Simulation summary

When gaseous LaCl3(C2H4) (name: trichloro(ethylene)lanthanum) is calculated with ωB97M-V//ωB97X-D3(BJ), the C 2p share of the extra electron's orbital in the relaxed anion is 68 %, the La 5d share of the extra electron's orbital in the relaxed anion is 17 %, the share of the extra electron's orbital in the relaxed anion that lies outside the free atoms' occupied shells is 7 % and the root-mean-square radius of the extra electron's orbital in the relaxed anion is 1.9 Å.

When the reaction O-SiMe2(NMe2)* + H2O → O-SiMe2(OH)* + HNMe2 (co-reactant's ligand exchange; following O-H* + SiMe2(NMe2)2 → O-SiMe2(NMe2)* + HNMe2; the grafted Si is bonded to one O of the surface) on α-cristobalite SiO2(101) with single silanols (one OH per surface Si) at 4.9 per nm² (cell cross-section 1.63 nm² parallel to the surface) is calculated with ωB97M-V//r2SCAN+rVV10 (remark: not checked against measurements), the adsorption energy before reaction (negative if bound) is -0.69 eV, the reaction energy (from the separated reactants to the separated products) is -0.16 eV, the reaction energy (from the separated reactants to the separated products, at the best site found) is -0.47 eV, the reaction energy (from the separated reactants to the adsorbed products, before desorption) is -0.45 eV and the desorption energy of the gaseous product is 0.28 eV.

When a boron-for-gallium substitution in β-Ga2O3 (C2/m) (tetrahedrally coordinated Ga site, neutral charge state, B displaced off-site after relaxation, defect density 1×10^20 cm^-3) is calculated with r2SCAN + T-matrix and Boltzmann transport (remark: this method missed its lab check; the longest shear waves are probably too slow), the mean phonon-defect scattering rate from the force-constant change alone (1 THz) is 0.31 ns⁻¹.

We ran ωB97M-V//ωB97X-D3(BJ) on the gas-phase dissociative ionization e⁻ + FeMe → Fe + CH3⁺ + 2 e⁻ (remark: not checked against measurements) and found that its thermochemical threshold energy at 0 K is 11.63 eV.

We ran r2SCAN + T-matrix and Boltzmann transport on a lanthanum-for-gallium substitution in GaN (neutral defects, 1 × 10²⁰ cm⁻³, directionally averaged) (remark: this method missed its lab check) and found that its lattice thermal conductivity at 300 K (with only the defect's mass change) is 144 W/(m K) and its lattice thermal conductivity at 300 K (with only the defect's force-constant change) is 108 W/(m K).

When the initial uptake of tricarbonyl(trimethylenemethane)ruthenium after the inhibitor (dimethylamino)trimethylsilane (100 Pa; a full layer wherever it stays) on pristine Mo(110) compared to a-SiO2 with a surface OH density of 4.1 per nm² (under 10 Pa of precursor) is calculated with transition-state theory on optB88-vdW//r2SCAN+rVV10 (no better than guessing on published processes) (remark: r2SCAN+rVV10 missed its lab check on sticking probabilities; first steps on ideal surfaces, not a film's selectivity; one patch of a glass that a learned potential made; the limits are for a further step that takes 1 s or no time; the reference surface relaxed to a lower form; the slab has a lower form; this approach missed its lab check on selectivity; uptake on Mo(110) is rough; uptake on SiO2 is rough), the lower limit of log10 of the uptake rate on Mo(110) over that on SiO2 (150 °C) is 23.6, the lower limit of log10 of the uptake rate on Mo(110) over that on SiO2 (250 °C) is 19.0, the upper limit of log10 of the uptake rate on Mo(110) over that on SiO2 (150 °C) is 28.1 and the upper limit of log10 of the uptake rate on Mo(110) over that on SiO2 (250 °C) is 23.7.

When a lone copper adatom on a pseudomorphic Mo monolayer film on Ru(0001) is calculated with DFT (PBEsol) (remark: not checked against measurements; the added element's arrangement is assumed), the hopping diffusion barrier in the easiest direction is 0.090 eV.

We ran r2SCAN+rVV10//rev-vdW-DF2 on Nb(cyclo[CCHCHCHCH])(CO)4 adsorbed on Si-terminated NbSi2(10-12) (remark: the same calculation in rev-vdW-DF2 missed its lab check; the surface itself rearranges; some starts fell apart, so it may be short-lived) and found that its formation energy (against Nb(s), CH4(g), H2O(g) and H2(g)) is 13.20 eV.